Task: estimate the DFT-PBEsol result for Cs₄CdSc₂Cl₁₂ [R3̄m] (+1.12% [112̄0]/[11̄00] shear strain) (remark: doubtful).
Answer: electron effective mass m* 1.87 m₀

Q: What does DFT-PBEsol give for TlAgMnSnCl6 [R3]?
A: The strong-absorption onset (α = 10 μm⁻¹) is 2.733 eV, the optical reflectance for 589 nm light is 19.02 %, the 589 nm refractive index is 2.547, the imaginary part of the refractive index at 589 nm is 0.000, the 193 nm refractive index is 1.883 and the imaginary part of the refractive index at 193 nm is 1.233.

Task: estimate the MACE-MPA-0 (machine-learned potential) result for Ca2LiGa3Al4 [P-4m2].
Answer: average volume per atom 20.1 Å3/atom

Q: What does DFT-PBEsol give for AuCuFe₂O₄ [P6̄m2] (+2.4% (0001) biaxial strain, out-of-plane dimension fixed) (remark: doubtful: it relaxed to a cell whose proportions differ from the given one's by over 8%)?
A: The mean density of states in a window of roughly ±0.2 eV centred on EF is 0.928 states/eV per atom, the spin polarization near EF is -89.49 %, the highest spin moment of any atom is 1.024 Bohr magnetons, the strain energy per atom is 13.07 meV per atom and the average of the two in-plane principal stresses (tension taken as positive) is 8.391 GPa.